Simulation summary

compound  symmetry  functional  remark  mixing energy relative to SrAu2SnS4 and SrAg2SnS4 in the I222 structure [meV/atom]
AgAuS4SnSr  C2  LDA  doubtful: it includes the strain energy of another functional's geometry  2.223